Simulation summary

As3 Rb2 in Fmmm / HSEsol / calculated band gap: 0.87 eV
LiAuF$_{4}$ (lithium tetrafluoroaurate) in C2/c / DD-r2SCANH with spin-orbit coupling / calculated band gap: 7.03 eV